First-principles data

Meep, on r2SCAN predicts that orthorhombic MgTb₂Ge₃ [Pnma, orthorhombic] (gap: HSE06) has a two-pitch best-focus delta of the mask of 10.8 nm and a photomask dense-line image contrast of 92.3 %.